First-principles data

benzotriazole adsorbed on Ru(0001), with a quarter layer of O in hcp hollows (2×2), coverage 0.99 per nm², intact by r2SCAN+rVV10 -> deformation energy of the surface 0.14 eV, distortion energy of the adsorbate, E_dist,ads 0.14 eV, adsorbate-surface interaction energy E_int at the adsorbed geometry -2.19 eV, change in nonlocal dispersion energy on adsorption -0.58 eV